Formula & Space group & Theory & Formation energy from the elements [eV atom⁻¹] \\
\hline
In$_2$Ga$_5$N$_7$ & I$\bar{4}$m2 & SevenNet-0+D3(BJ) (machine-learned potential) & -0.41 \\